Simulation summary

| compound | theory | remark | result |
|---|---|---|---|
| single cadmium adatom on suspended monolayer WS2 (1H polytype) without defects | r2SCAN+rVV10 | this method missed its lab check | binding energy at the global-minimum site with respect to the free atom, positive if bound 0.21 eV; relative energy of the permeation transition state (reference: isolated atom) 8.39 eV; lowest-energy-site energy with respect to bulk cadmium 1.11 eV; E_TS for penetration vs. bulk Cd 9.72 eV |
| Zn adatom on free-standing 1H-MoSe2 monolayer with a Mo monovacancy | r2SCAN+rVV10 | this method missed its lab check | binding energy at the global-minimum site with respect to the free atom, positive if bound 3.30 eV; relative energy of the permeation transition state (reference: isolated atom) -3.30 eV; lowest-energy-site energy with respect to bulk zinc -1.61 eV; E_TS for penetration vs. bulk Zn -1.61 eV; energy relative to an adatom on the pristine sheet at its deepest site -3.10 eV; energy relative to an adatom on the pristine sheet at the transition state for passing through -3.09 eV |
| single Ga adatom on free-standing monolayer h-BN with a six-atom ring vacancy | RPBE on r2SCAN+rVV10 geometries | the same calculation in r2SCAN+rVV10 missed its lab check | binding energy at the global-minimum site with respect to the free atom, positive if bound 3.82 eV; energy relative to an adatom on the pristine sheet at its deepest site -3.89 eV |
| In adatom on a free-standing 1H-MoSe2 monolayer with two neighbouring V_Se2 column vacancies, top and bottom Se missing in each | RPBE on r2SCAN+rVV10 geometries | the same calculation in r2SCAN+rVV10 missed its lab check | binding energy at the global-minimum site with respect to the free atom, positive if bound 1.88 eV; relative energy of the permeation transition state (reference: isolated atom) -0.79 eV; energy relative to an adatom on the pristine sheet at its deepest site -1.40 eV; energy relative to an adatom on the pristine sheet at the transition state for passing through -0.31 eV |